HSE06-D3(BJ)//r²SCAN+rVV10 run on amorphous Ta2O5 with 4.7 OH per nm², reaction O-H* + HfCl4 → O-HfCl3* + HCl at a full inhibitor layer of acetylacetone (enol) (bound by Hacac + OH* → C5H7O2* + H2O; 3.1 per nm²), less one molecule per cell,, 1.27 nm² cell (remark: not checked against measurements; from a constrained structure, not a true saddle; one patch of a glass that a learned potential made; the slab has a lower form) finished: ETS relative to the separated reactants = -1.87 eV, activation barrier relative to the adsorbed state = 0.85 eV, transition-state energy difference between the inhibited and uninhibited surfaces (inhibited − uninhibited, each at its best site) = -0.31 eV
optB88-vdW//r²SCAN+rVV10 run on bare Co(0001), reaction [C5H14NSi]* + Ru(EtCp)2 → EtCp* + [C5H14NSi]Ru(EtCp)* (Ru(EtCp)2 = bis(ethylcyclopentadienyl)ruthenium) at a full inhibitor layer of (dimethylamino)trimethylsilane (bound by SiMe3(NMe2) → SiC5H14N* + ½ H2; 2.0 per nm²), less one molecule per cell,, 1.47 nm² cell (remark: not checked against measurements; from a constrained structure, not a true saddle) finished: ETS relative to the separated reactants = 2.67 eV, activation barrier relative to the adsorbed state = 4.17 eV
optB88-vdW//r²SCAN+rVV10 run on bare Mo(110) slab, reaction MoO2Cl2 → MoO2Cl* + Cl* at a full inhibitor layer of 3-hexyne (bound by hexyne → C6H9* + ½ H2; 3.3 per nm²), less one molecule per cell,, lateral cell area: 1.54 nm² (remark: not checked against measurements; an unconfirmed saddle) finished: ETS relative to the separated reactants = -3.60 eV, activation barrier relative to the adsorbed state = 0.49 eV
r²SCAN+rVV10 run on bare Ru(0001) slab, reaction HfCp(NMe2)3 → C11H22HfN3* + H* (by C-H scission; HfCp(NMe2)3 = (cyclopentadienyl)tris(dimethylamido)hafnium) at a full inhibitor layer of pivalic acid (bound by tBuCOOH → C5H9O2* + ½ H2; 3.8 per nm²), less one molecule per cell,, lateral cell area: 1.57 nm² (remark: not checked against measurements; an unconfirmed saddle; the inhibitors move aside, over an unknown barrier) finished: ETS relative to the separated reactants = 0.08 eV, activation barrier relative to the adsorbed state = 0.83 eV, transition-state energy difference between the inhibited and uninhibited surfaces (inhibited − uninhibited, each at its best site) = 3.13 eV
rev-vdW-DF2//r²SCAN+rVV10 run on amorphous SiO2 with 4.1×10¹⁴ OH/cm², reaction [C8H11O2Si]* + Mo(CO)6 → [C8H11O2Si]Mo(CO)5* + CO at a full inhibitor layer of trimethoxy(phenyl)silane (bound by SiPh(OMe)3 + H* → SiC8H11O2* + CH4O; 2.1 per nm²), lateral cell area: 1.45 nm² (remark: not checked against measurements; one patch of a glass that a learned potential made; the slab has a lower form) finished: ETS relative to the separated reactants = 0.76 eV, activation barrier relative to the adsorbed state = 1.29 eV, reaction energy from the separated reactants to the adsorbed products = 0.36 eV, ΔE_rxn (separated reactants → separated products) = 0.56 eV
optB88-vdW//r²SCAN+rVV10 run on bare Cu(111) slab, reaction HfCp(NMe2)3 → Hf(C5H5)(NMe2)2* + NMe2* (HfCp(NMe2)3 = (cyclopentadienyl)tris(dimethylamido)hafnium) at a full inhibitor layer of pyridine (bound by pyridine → C5H4N* + ½ H2; 4.7 per nm²), lateral cell area: 1.48 nm² (remark: not checked against measurements; a surface atom is drawn up, over an unknown barrier; from a constrained structure, not a true saddle) finished: ETS relative to the separated reactants = 2.53 eV, activation barrier relative to the adsorbed state = 3.35 eV, transition-state energy difference between the inhibited and uninhibited surfaces (inhibited − uninhibited, each at its best site) = 2.92 eV
optB88-vdW//r²SCAN+rVV10 run on amorphous Al2O3 with 7.2×10¹⁴ OH/cm², reaction O-[C4H12NSi]* + Ru(EtCp)2 → O-Ru(EtCp)* + [C4H12NSi]EtCp (Ru(EtCp)2 = bis(ethylcyclopentadienyl)ruthenium) at a full inhibitor layer of bis(dimethylamino)dimethylsilane (bound by SiMe2(NMe2)2 + H* → SiC4H12N* + C2H7N; 1.8 per nm²), less one molecule per cell,, lateral cell area: 1.11 nm² (remark: not checked against measurements; a higher saddle may lie on the way; from a constrained structure, not a true saddle; one patch of a glass that a learned potential made; the slab has a lower form) finished: ETS relative to the separated reactants = 2.62 eV, activation barrier relative to the adsorbed state = 4.05 eV
optB88-vdW//r²SCAN+rVV10 run on clean TiN(100) surface, reaction [C4H9S]* + Ru(tmm)(CO)3 → [C4H9S]Ru(tmm)(CO)2* + CO (Ru(tmm)(CO)3 = tricarbonyl(trimethylenemethane)ruthenium) at a full inhibitor layer of butanethiol (bound by BuSH → C4H9S* + ½ H2; 5.6 per nm²), lateral cell area: 1.78 nm² (remark: not checked against measurements; from a constrained structure, not a true saddle; the reference layer relaxed to a lower form) finished: ETS relative to the separated reactants = 4.70 eV
rev-vdW-DF2//r²SCAN+rVV10 run on amorphous Si3N4 with 4.3 NH2 and 4.3 NH per nm², reaction Mo(CO)6 → MoC6O6(NH2)* (in which the surface's Si-N bond parts, with what it took from the surface in brackets) at a full inhibitor layer of trichloro(propyl)silane (bound by Si(nPr)Cl3 + H* → SiC3H7Cl2* + HCl; 2.6 per nm²), less one molecule per cell,, 1.16 nm² cell (remark: not checked against measurements; from a constrained structure, not a true saddle; its edge-sharing tetrahedra may be unusually reactive; one patch of a glass that a learned potential made; the slab has a lower form) finished: ETS relative to the separated reactants = 1.66 eV, activation barrier relative to the adsorbed state = 2.11 eV, transition-state energy difference between the inhibited and uninhibited surfaces (inhibited − uninhibited, each at its best site) = 0.63 eV
rev-vdW-DF2//r²SCAN+rVV10 run on Si0.5Ge0.5(100)-(2×1), with one Cl on each dimer atom, reaction Cl* + Si2H6 → SiH3* + SiH3Cl, 1.22 nm² cell (remark: r2SCAN+rVV10 missed its lab check on barriers; one random arrangement of the alloy) finished: ETS relative to the separated reactants = 1.40 eV
HSE06-D3(BJ)//r²SCAN+rVV10 run on hydroxylated monoclinic ZrO2(-111), with 4.5 bridging OH per nm², reaction Mo(C6H6)2 → Mo(C6H6)* + C6H6, 1.33 nm² cell (remark: r2SCAN+rVV10 missed its lab check on barriers; a lower path may exist; a structure isn't fully relaxed; from a constrained structure, not a true saddle) finished: ETS relative to the separated reactants = 1.12 eV
r²SCAN+rVV10 run on Si36N22C28H54 model of a-SiCN:H at 39 at% H, reaction Si-CH3 + H2O → Si-OH + CH4 of one molecule with one Si-CH3 bond, arithmetic mean across 3 typical bonds (remark: barely checked against measurements; the glass is a bond-switching model; probably about 0.2 eV too low, to judge by coupled cluster on molecules) finished: reaction barrier measured from the free molecule and the empty glass = 1.84 eV, activation energy relative to the molecule's lowest-energy state next to the bond = 2.39 eV